Computed values

At the DFT-PBEsol level, ordered C-for-Si substitution (1 per 32 Si sites) in silicon in Fd-3m (neutral Si31C supercell, space group I-43m, (111)[11-2] shear, all other stress components relaxed) (remark: not checked against measurements; earlier instabilities weren't tested) shows a theoretical strength in shear τth (first local maximum of the Cauchy stress) of 6.57 GPa, an engineering shear strain γ at the ideal shear strength of 26.5 % and a solute-induced relative change in the ideal shear strength (ISS) of the host of -1.9 %.
According to HSE06 on r²SCAN geometries, silicon carbide in P6_3mc (4H structure, (0001)[2-1-10] shear strain applied, other strain components free to relax) (remark: the same calculation in r2SCAN missed its lab check) has a τ_ideal (est. at r2SCAN γ_peak) of 35.0 GPa.